Calculated properties

* monoclinic gallium oxide, Li_{Ga}-Si_{Ga} complex, charge +1, spin 1, on the Ga site with 4 O at a mean 1.84 Å and the Ga site with 4 O at a mean 1.84 Å, about C1 symmetry, nucleus: Ga with 6 O at 1.91 to 2.09 Å, 2.0 Å from the atom with the most spin: DD-PBE0 on HSE06 geometries Voronoi spin population of the atom -0.007 electrons
* clean Pt(111), Al atom (in AlCl2; bonded to 2 Cl, and to 2 Pt of the surface) of the adsorbed product of the step AlCl3 → AlCl2* + Cl*, coverage 0.94 per nm²: r2SCAN+rVV10 (remark: the program warned about the relaxation's electronic state; the product may have lower forms) length of the shortest aluminum–chlorine bond 2.09 Å, maximum bond distance r_max(Al–Cl) 2.21 Å, adsorbate–surface Al–Pt bond length 2.42 Å, height h above the top non-H atom of the adsorbate-free slab 2.0 Å
* unsupported 6-cation-layer (001) slab cleaved from ferroelectric o-HfO2 (Pca21), polar axis c, 1×2 cell, with 2 × (OH⁻ added on the positive face and H⁺ added on the negative face), doped with 1 Nb for Hf and 1 N for O per 52 Å² cell, dopants in the outermost cation layer at the polarization's negative face: one-shot HSE06 on r2SCAN+rVV10 orbitals and geometries (remark: not checked against measurements) energy of solution of Nb from monoclinic NbON, releasing monoclinic HfO2 -0.764 eV per Nb
* Pt(111)/w-AlN(0001)/Pt(111) capacitor in short circuit, 8 cation planes thick, fcc Pt strained to fit the film, abrupt single-domain model, with 1/3 N added for each outermost cation at its top interface, polarized toward the top interface: TASK on r2SCAN+rVV10 geometries (remark: not checked against measurements; an electrode reconstructed; an electrode reconstructed in the reference capacitor) change in electron barrier height at the top interface relative to the stoichiometric interface -0.53 eV